[r²SCAN] hexagonal Ge3 Pr2 Zn6 (11-21) (space group P-62m), terminated by half a plane of Zn over Ge: work function φ = 4.41 eV
[HSE06] cubic Hf1 Ru2 Si1 (111) (space group Fm-3m), terminated by half a plane of Hf over Ru, from the bulk band edges: ionization potential (IP) = 2.86 eV
[r2SCAN+rVV10 with HSE06 band edges] orthorhombic Ag1 C6 F5 (space group Cmcm), fluorine monovacancy, on the 8g position, fractional coordinates 0.24, 0.16, 0.25 (remark: further charges may be stable): zero-phonon energy for hole capture at a centre of charge -1 = 2.84 eV, E_rel (h⁺ capture at q = -1) = 0.48 eV, mean energy of the phonons coupled to hole capture by a centre of charge -1 = 115 meV, classical activation barrier to radiationless hole capture at a centre of charge -1 = 2.87 eV, emission peak energy for radiative hole capture in charge state -1 = 2.36 eV, luminescence band width at room temperature for capture of a hole by the defect with charge -1 = 0.56 eV
[r²SCAN] Ti2In0.75Al0.25N (space group P63/mmc), random mixed crystal: mean nearest-neighbor Ti–In bond distance = 2.95 angstrom, mean nearest-neighbor Ti–Al bond distance = 2.91 angstrom, average NN distance d(In–In) = 3.06 angstrom, mean nearest-neighbor In–Al bond distance = 3.03 angstrom, average NN distance d(Al–Al) = 2.98 angstrom
[r²SCAN] orthorhombic Mg1 N4 Ti3 (space group Cmmm), neutral nitrogen monovacancy, N-rich chemical potentials, position 4i, (x, y, z) = (0, 0.25, 0): unrelaxed E_form = 3.66 eV, change in total magnetic moment = 0.0 Bohr magnetons
[r2SCAN with HSE06 band edges] monoclinic In2 O7 Ti2 (space group C2/m), magnesium-on-indium substitution: ZPL (e⁻ capture at q = 0) = 3.85 eV, Franck–Condon shift for electron capture at charge 0 = 1.31 eV, average phonon energy for electron capture in charge state 0 = 60 meV, Huang–Rhys factor (lower bound) for electron capture in the 0 charge state = 22.0, classical barrier for nonradiative electron capture in the 0 charge state = 1.22 eV, free-to-bound emission peak (radiative electron capture, initial q = 0) = 2.54 eV
[r²SCAN] tetragonal Al2 Sb1 Y5 (110) (space group I4/mcm), terminated by Y2Sb2 over 2 Y: work function φ = 3.02 eV
[r²SCAN] tetragonal Au1 Ga1 V1 (100) (space group P4/nmm), terminated by Au1 Ga1 V1 over Au1 Ga1 V1: specific surface energy = 1.58 J m-2